DFT results

## W/o-Hf$_{0.5}$Zr$_{0.5}$O$_2$/W stack in short circuit ((001)-oriented Pca2_1 film, (110)-oriented metal), 8 cation planes thick, ordered alloy, bcc W strained to fit the film, single domain, polarization counted from cubic fluorite, with Si in place of all the outermost cations at its top interface, at the top electrode
PBEsol with a finer k-mesh on r2SCAN+rVV10 geometries results
remark: the same calculation in r2SCAN+rVV10 missed its lab check; an interface reacted; includes any change in the interface's bonding
n-type SBH difference between polarization states (away from minus toward the electrode): 0.43 eV